r2SCAN predicts that interstitially incorporated Ag in H-containing amorphous SiOCN (11% H) (charge 0, mean over cells) (remark: the glass is a bond-switching model) has an Ag Bader charge, initial configuration of migration of 0.08 e, a net spin moment at the start of migration of 1 μ_B, a d_min(Ag–X), X = any atom, migration initial state of 2.47 Å and an E_strain(IS) of the amorphous host, migration of 0.77 eV.